Computed values

2H-WSe2 (space group P63/mmc, #194), Mo–P defect pair (MoW–PSe), 2H polytype, at the measured lattice, charge -1, Cs symmetry, local vibrational mode: the 3rd highest of 4 by GGA-PBEsol -> harmonic wavenumber 330 cm-1
β-Si3N4(10-10) surface terminated with 4.5 NH2 and 4.5 NH per nm², band of the antisymmetric N-H stretch of hydrogen-bonded NH2 bonded to Si (one mode per cell) at the reacting site after the step N-H* + SiMe3(NMe2) → N-SiMe3* + HNMe2, lateral cell size 1.3 nm² by HSE06-D3(BJ) (remark: such values missed their lab check in r2SCAN+rVV10; the product may have lower forms) -> harmonic wavenumber 3602 cm-1
amorphous InGaZnO4 with 6.9 OH per nm², band of the Ga-O stretch of OH bonded to Ga (one mode per cell) at the reacting site after the step O-H* + O-ZnEt* → (O)2Zn* + C2H6 (earlier: ZnEt2 binds at O-H and loses Et as C2H6), 1.2 nm² cell by GGA-PBEsol (remark: such values missed their lab check in r2SCAN+rVV10; one small patch, and a learned potential made the glass; the product may have lower forms) -> harmonic wavenumber 589 cm-1
α-cristobalite SiO2(101) with 4.9 single silanols per nm², band of the O-H stretch of weakly hydrogen-bonded OH bonded to Hf and Si (one mode per cell) at the reacting site after the step Si-O-H* + HfCl4 → Si-O-HfCl3* + HCl (earlier: SiCl4 binds at O-H and loses Cl as HCl, then H2O replaces the grafted group's Cl with OH, releasing HCl (three times)), 1.6 nm² cell by r²SCAN+rVV10 (remark: such values missed their lab check in r2SCAN+rVV10; the product may have lower forms) -> harmonic wavenumber 3581 cm-1, harmonic wavenumber with D in place of H 2608 cm-1
wurtzite GaN (space group P63mc), S on N's site next to Sc on Ga's site, charge +1, C3v symmetry, local vibrational mode: the 2nd highest of 2, mainly a stretch of Sc-S, in a phonon gap by r²SCAN (remark: its lab check passed, but had no case like this) -> harmonic wavenumber 391 cm-1, harmonic wavenumber (³⁴S in place of ³²S at the defect's S) 383 cm-1
Si(100)-(2×1), with one H on each dimer atom, band of the wag of H bonded to two B (mixed with the bend of BH bonded to B and Si; wag of BH2 bonded to B; the higher in wavenumber of 2 such; one mode per cell) at the reacting site after the step Si-H* + B2H6 → Si-B2H5* + H2, 1.2 nm² cell by rev-vdW-DF2 (remark: the product may have lower forms) -> harmonic wavenumber 934 cm-1
zinc-blende GaAs (space group F-43m), O on As's site next to interstitial H, charge 0, C3v symmetry, local vibrational mode: the highest of 4, mainly a stretch of Ga-H by RPBE at r²SCAN's lattice (remark: the cell may be too small) -> harmonic wavenumber (64-site cell, one k-point) 1992 cm-1
InP, O–P defect pair (OP–PIn), charge +3, C3v symmetry, local vibrational mode: the 2nd highest of 5 found about its light atoms, 2-fold degenerate by PBEsol at r²SCAN's lattice -> harmonic wavenumber (64-site cell, one k-point) 404 cm-1